{"compound": "Ge–Ge oxidation by H2O2(aq) in the GeH2(GeH3)-GeH3 cluster model of Ge", "system": "one-step oxidation at an etchant concentration of 1 mol/L, without further explicit waters", "method": "r²SCAN-D4/SMD//B3LYP-D4", "remark": "this method missed its lab check", "Gibbs energy of the reactant complex relative to the separated reactants (25 °C) [kJ/mol]": 22.3, "Gibbs energy of the product complex relative to the separated reactants (25 °C) [kJ/mol]": -328.1}
{"compound": "the aqueous cleavage of the Si-O bond of Si(CH3)(OH)2-OSiH3 (a cluster model of a low-k organosilicate) by acid hydrolysis with H3O⁺", "system": "4 further explicit waters, etchant at 1 mol/L, associative path", "method": "ωB97M-V/SMD//B3LYP-D4", "remark": "this method missed its lab check; probably too high, as the hydronium must stay beside the bond", "Gibbs energy of the reactant complex relative to the separated reactants (25 °C) [kJ/mol]": 22.6, "Gibbs energy of the intermediate relative to the separated reactants (adduct, 25 °C) [kJ/mol]": 81.2, "Gibbs energy of the second transition state relative to the separated reactants (Si-O breaks and H transfer, 25 °C) [kJ/mol]": 83.1, "Gibbs energy of the product complex relative to the separated reactants (25 °C) [kJ/mol]": 44.2}
{"compound": "the aqueous cleavage of the Hf-O bond of HfF3-OHf(OH)3 (a cluster model of HfO2) by H2O2 (keeping its O-O bond)", "system": "3 further explicit waters, etchant at 1 mol/L, a path on which the metal first binds the new group", "method": "r²SCAN-D4/SMD//B3LYP-D4", "remark": "this method missed its lab check; includes the metal's uptake of water; the metal may hold too few waters; forms with a further bridge, which can be much lower, were left out", "Gibbs energy of the reactant complex relative to the separated reactants (25 °C) [kJ/mol]": -101.9, "Gibbs energy of the first transition state relative to the separated reactants (Hf-O forms, 25 °C) [kJ/mol]": -77.1, "Gibbs energy of the first intermediate relative to the separated reactants (with the bond whole and a new group other than water on the metal, 25 °C) [kJ/mol]": -120.3, "Gibbs energy of the second transition state relative to the separated reactants (H transfer, 25 °C) [kJ/mol]": -121.3, "Gibbs energy of the second intermediate relative to the separated reactants (with the bond whole and a new group other than water on the metal, 25 °C) [kJ/mol]": -143.2, "Gibbs energy of the third intermediate relative to the separated reactants (with the bond whole and a new group other than water on the metal, 25 °C) [kJ/mol]": -138.3}
{"compound": "aqueous cleavage of the Si-H bond of SiH2(NH2)-H (a cluster model of hydrogen-rich nitride or polysilazane) by water", "system": "+3 explicit H2O, pure H2O, associative", "method": "DLPNO-CCSD(T)/CBS//B3LYP-D4 plus ωB97M-V/SMD solvation", "remark": "this method missed its lab check", "Gibbs energy of the reactant complex relative to the separated reactants (25 °C) [kJ/mol]": 16.9, "Gibbs energy of the first transition state relative to the separated reactants (Si-O forms and 4 H transfers, 25 °C) [kJ/mol]": 79.2, "Gibbs energy of the intermediate relative to the separated reactants (adduct, 25 °C) [kJ/mol]": -11.1, "Gibbs energy of the second transition state relative to the separated reactants (Si-H breaks and 2 H transfers, 25 °C) [kJ/mol]": 98.4, "Gibbs energy of the product complex relative to the separated reactants (25 °C) [kJ/mol]": -90.0}
{"compound": "Si-Ge bond-breaking step in wet etching of SiGe (modeled by the Si(GeH3)(SiH3)(OH)-GeH3 cluster) by liquid water", "system": "direct mechanism in pure water, no adduct, 3 extra explicit H2O", "method": "LC-ωPBE-D3(BJ)/SMD//B3LYP-D4", "remark": "this method missed its lab check", "Gibbs energy of the reactant complex relative to the separated reactants (25 °C) [kJ/mol]": 12.2, "Gibbs energy of the first transition state relative to the separated reactants (Si-O forms, Si-Ge breaks and 2 H transfers, 25 °C) [kJ/mol]": 99.9, "Gibbs energy of the intermediate relative to the separated reactants (with the bond broken and a new group on the center, 25 °C) [kJ/mol]": 86.4, "Gibbs energy of the second transition state relative to the separated reactants (2 H transfers, 25 °C) [kJ/mol]": 87.9, "Gibbs energy of the product complex relative to the separated reactants (25 °C) [kJ/mol]": -56.9}
{"compound": "the aqueous cleavage of the Al-N bond of Al(NH2)2(NH3)-NHAl(NH2)2(NH3) (a cluster model of AlN) by water", "system": "3 further explicit waters, in pure water, hydrolysis", "method": "ωB97M-V/SMD//B3LYP-D4", "remark": "this method missed its lab check; includes the metal's uptake of water; the metal may hold too few waters; forms with a further bridge, which can be much lower, were left out", "Gibbs energy of the reactant complex relative to the separated reactants (25 °C) [kJ/mol]": -205.2, "Gibbs energy of the transition state relative to the separated reactants (Al-N breaks, 25 °C) [kJ/mol]": -172.1, "Gibbs energy of the product complex relative to the separated reactants (25 °C) [kJ/mol]": -220.4}
{"compound": "reaction of the silicon oxynitride model cluster SiF3-OSi(NH2)3 with H3PO4 in water to break the Si–O bond", "system": "3 extra explicit H2O, [etchant] = 1 M, associative pathway", "method": "PBE0-D3(BJ)/SMD//B3LYP-D4", "remark": "this method missed its lab check", "Gibbs energy of the reactant complex relative to the separated reactants (25 °C) [kJ/mol]": -9.8, "Gibbs energy of the first intermediate relative to the separated reactants (adduct, 25 °C) [kJ/mol]": -29.2, "Gibbs energy of the second transition state relative to the separated reactants (Si-O forms, 25 °C) [kJ/mol]": -3.8, "Gibbs energy of the second intermediate relative to the separated reactants (adduct, 25 °C) [kJ/mol]": -30.2, "Gibbs energy of the third transition state relative to the separated reactants (2 H transfers, 25 °C) [kJ/mol]": -26.7, "Gibbs energy of the third intermediate relative to the separated reactants (adduct, 25 °C) [kJ/mol]": -32.9}
{"compound": "H2PO4⁻-induced splitting of the Si–N bond of the water-solvated silicon nitride cluster Si(OH)2F-NHSiH3", "system": "3 extra explicit H2O, [etchant] = 1 M, associative pathway", "method": "r²SCAN-D4/SMD//B3LYP-D4", "remark": "this method missed its lab check", "Gibbs energy of the reactant complex relative to the separated reactants (25 °C) [kJ/mol]": -8.6, "Gibbs energy of the first transition state relative to the separated reactants (Si-O forms, 25 °C) [kJ/mol]": 13.0, "Gibbs energy of the first intermediate relative to the separated reactants (adduct, 25 °C) [kJ/mol]": 2.5, "Gibbs energy of the second transition state relative to the separated reactants (H transfer, 25 °C) [kJ/mol]": 24.4, "Gibbs energy of the second intermediate relative to the separated reactants (adduct, 25 °C) [kJ/mol]": -3.8, "Gibbs energy of the third transition state relative to the separated reactants (Si-N breaks, 25 °C) [kJ/mol]": 2.2}
{"compound": "the aqueous cleavage of the Si-O bond of Si(OSiH3)3-OSiH3 (a cluster model of SiO2) by HF with HCl", "system": "3 further explicit waters, etchant at 1 mol/L, its parts already together, associative path", "method": "ωB97M-V/C-PCM//B3LYP-D4", "remark": "this method missed its lab check", "Gibbs energy of the reactant complex relative to the separated reactants (25 °C) [kJ/mol]": 36.8, "Gibbs energy of the first transition state relative to the separated reactants (Si-F forms and 2 H transfers, 25 °C) [kJ/mol]": 75.8, "Gibbs energy of the first intermediate relative to the separated reactants (adduct, 25 °C) [kJ/mol]": 83.1, "Gibbs energy of the second intermediate relative to the separated reactants (adduct, 25 °C) [kJ/mol]": 55.6, "Gibbs energy of the third transition state relative to the separated reactants (Si-O breaks, 25 °C) [kJ/mol]": 56.0, "Gibbs energy of the product complex relative to the separated reactants (25 °C) [kJ/mol]": 32.1}
{"compound": "aqueous cleavage of the Ge-O bond of GeH(GeH3)2-OH (a cluster model of germanium) by acid hydrolysis with H3O⁺", "system": "3 extra explicit H2O, [etchant] = 1 M, associative pathway", "method": "r²SCAN-D4/SMD//B3LYP-D4", "remark": "this method missed its lab check", "Gibbs energy of the reactant complex relative to the separated reactants (25 °C) [kJ/mol]": 16.6, "Gibbs energy of the intermediate relative to the separated reactants (adduct, 25 °C) [kJ/mol]": 22.2, "Gibbs energy of the product complex relative to the separated reactants (25 °C) [kJ/mol]": 18.1}
{"compound": "H3PO4-assisted Si-Ge hydrolysis step in aqueous etching of SiGe (modeled by the SiH(GeH3)2-GeH3 cluster)", "system": "3 more waters included explicitly, 1 mol dm⁻³ etchant, proceeds directly with no adduct", "method": "ωB97M-V/SMD//B3LYP-D4", "remark": "this method missed its lab check", "Gibbs energy of the reactant complex relative to the separated reactants (25 °C) [kJ/mol]": 29.4, "Gibbs energy of the first transition state relative to the separated reactants (Si-O forms, Si-Ge breaks and 2 H transfers, 25 °C) [kJ/mol]": 132.7, "Gibbs energy of the intermediate relative to the separated reactants (with the bond broken and a new group on the center, 25 °C) [kJ/mol]": 123.2, "Gibbs energy of the second transition state relative to the separated reactants (3 H transfers, 25 °C) [kJ/mol]": 128.2, "Gibbs energy of the product complex relative to the separated reactants (25 °C) [kJ/mol]": -6.2}
{"compound": "oxidative reaction between the ClO⁻ ion and the Ge–H bond of Ge(SiH3)3–H (model cluster for SiGe) in aqueous medium", "system": "oxidation in a single elementary step, 1 molar etchant, 3 more waters included explicitly", "method": "ωB97M-V/SMD//B3LYP-D4", "remark": "this method missed its lab check", "Gibbs energy of the reactant complex relative to the separated reactants (25 °C) [kJ/mol]": 37.8, "Gibbs energy of the transition state relative to the separated reactants (Ge-O forms, H-O forms, Ge-H breaks and O-Cl breaks, 25 °C) [kJ/mol]": 113.1, "Gibbs energy of the product complex relative to the separated reactants (25 °C) [kJ/mol]": -300.8}
{"compound": "aqueous Nb–N bond scission via acid hydrolysis with H3O⁺ in a NbO(OH)2-NHNbO(OH)2 cluster representing the oxidized surface of niobium nitride", "system": "hydrolysis in 1 M etchant with 3 extra explicit solvent waters", "method": "r²SCAN-D4/SMD//B3LYP-D4", "remark": "this method missed its lab check; includes the metal's uptake of water; the metal may hold too few waters; forms with a further bridge, which can be much lower, were left out", "Gibbs energy of the reactant complex relative to the separated reactants (25 °C) [kJ/mol]": -69.9, "Gibbs energy of the transition state relative to the separated reactants (Nb-N breaks, 25 °C) [kJ/mol]": -44.8, "Gibbs energy of the product complex relative to the separated reactants (25 °C) [kJ/mol]": -122.1}
{"compound": "the aqueous oxidation of the Si-Si bond of SiH(SiH3)F-SiH3 (a cluster model of silicon) by H2O2 with F⁻", "system": "3 further explicit waters, etchant at 1 mol/L, its parts already together, multistep oxidation", "method": "r²SCAN-D4/SMD//B3LYP-D4", "remark": "this method missed its lab check", "Gibbs energy of the reactant complex relative to the separated reactants (25 °C) [kJ/mol]": 14.5, "Gibbs energy of the intermediate relative to the separated reactants (adduct, 25 °C) [kJ/mol]": 13.9, "Gibbs energy of the second transition state relative to the separated reactants (Si-O forms, Si-Si breaks, O-O breaks and 3 H transfers, 25 °C) [kJ/mol]": 12.6, "Gibbs energy of the product complex relative to the separated reactants (25 °C) [kJ/mol]": -519.4}
{"compound": "reaction of the HF2⁻ anion with SiH2(GeH3)–GeH3 (model compound for SiGe) that cleaves the Si–Ge linkage in water", "system": "6 extra explicit H2O, [etchant] = 1 M, associative pathway", "method": "ωB97M-V/C-PCM//B3LYP-D4", "remark": "this method missed its lab check", "Gibbs energy of the reactant complex relative to the separated reactants (25 °C) [kJ/mol]": 42.2, "Gibbs energy of the first transition state relative to the separated reactants (Si-F forms, 25 °C) [kJ/mol]": 69.3, "Gibbs energy of the first intermediate relative to the separated reactants (adduct, 25 °C) [kJ/mol]": 57.3, "Gibbs energy of the second intermediate relative to the separated reactants (with the bond broken and a new group on the center, 25 °C) [kJ/mol]": 75.1, "Gibbs energy of the third intermediate relative to the separated reactants (with the bond broken and a new group on the center, 25 °C) [kJ/mol]": 82.3, "Gibbs energy of the product complex relative to the separated reactants (25 °C) [kJ/mol]": -41.4}
{"compound": "Ge–O bond cleavage in Ge(OH)3-OSiH3 (a cluster model of SiGe oxide) by aqueous OH⁻", "system": "cluster-continuum, 1 added explicit waters, etchant at 1 M, addition–elimination via an adduct", "method": "r²SCAN-D4/SMD//B3LYP-D4", "remark": "this method missed its lab check; with so few waters the separated reactants lie too high, so the etchant seems too reactive", "Gibbs energy of the reactant complex relative to the separated reactants (25 °C) [kJ/mol]": -34.8, "Gibbs energy of the first transition state relative to the separated reactants (Ge-O forms and 2 H transfers, 25 °C) [kJ/mol]": -8.9, "Gibbs energy of the intermediate relative to the separated reactants (adduct, 25 °C) [kJ/mol]": -57.6, "Gibbs energy of the second transition state relative to the separated reactants (Ge-O breaks, 25 °C) [kJ/mol]": -29.9, "Gibbs energy of the product complex relative to the separated reactants (25 °C) [kJ/mol]": -44.9}